| compound | space group | theory | result |
|---|---|---|---|
| Ca8Bi5S | I-4 | r2SCAN+rVV10 | bulk resistivity times mean free path along the axis where the product is largest 54.3 ×10⁻¹⁶ Ω m² |
| RhIr2Cu | P4mm | DFT-r2SCAN | plasma frequency ωp 6.39 eV; root mean square (RMS) electron velocity on the Fermi surface 5.55 ×10⁵ m/s; ρ·λ 7.12 ×10⁻¹⁶ Ω m²; minimum plasma frequency 5.65 eV; ħω_p (max) 6.73 eV; ρλ product along the best axis 6.41 ×10⁻¹⁶ Ω m² |
| La4SbTeS2 | Imma | r2SCAN+rVV10 | unscreened Drude plasma energy 2.72 eV; lowest of the three principal unscreened plasma energies 2.42 eV; lowest volume plasmon energy Ep 10.92 eV; αs (opaque sample) 60 %; visible transmittance T_vis at a film thickness of 10 nm 61 %; width of the photon-energy range with hyperbolic dispersion 0.00 eV |
| Rh2Te | Pnma | DFT-r2SCAN | cell volume per atom 16.9 Å^3/atom |
| V3Ta2Si | P6_3/mmc | DFT-r2SCAN | elastic stiffness C11 276 GPa; elastic stiffness C12 160 GPa; elastic stiffness C13 155 GPa; elastic stiffness C33 390 GPa; elastic stiffness C44 87.6 GPa |
| Rh2PdZn9 | P4/mmm | DFT-r2SCAN | absorptive part of the interband relative permittivity at 0.5 eV 101; absorptive part of the interband relative permittivity at 0.75 eV 64; absorptive part of the interband relative permittivity at 1 eV 28; absorptive part of the interband relative permittivity at 1.25 eV 17; absorptive part of the interband relative permittivity at 1.5 eV 9.0; absorptive part of the interband relative permittivity at 2 eV 6.6 |
| Mn3Cr2TiP6O24 | P1 | r2SCAN+U | elastic stiffness C24 -5.7 GPa; elastic stiffness C25 -15.5 GPa; elastic stiffness C26 -12.0 GPa; elastic stiffness C34 -8.9 GPa; elastic stiffness C35 -15.0 GPa; elastic stiffness C36 -7.5 GPa |
| GaZn2ZrHf | Amm2 | DFT-r2SCAN | cell volume per atom 17.3 Å^3/atom |